Computed values

[r2SCAN+rVV10] H–Si(100)(2×1) with one Si–H bond per dimer atom, O atom (bonded to 2 Si of the surface) of reacted MoOCl4 (split into Cl4Mo (on H) and O (on Si)), areal coverage of 0.85 per square nanometer (remark: other products may be lower): shortest O–Si_surf bond distance = 1.64 Å, longest O–Si bond length to the surface = 1.66 Å, vertical offset Δz from the highest non-H atom of the pre-adsorption surface = 0.6 Å